Computed values

N (C2/m), at p = 2 GPa / r²SCAN+D3(BJ) / conduction-band effective mass 1.56 mₑ
C16H11IO (P1), at 1 GPa / GLLB-SC / conduction-band effective mass 2.75 mₑ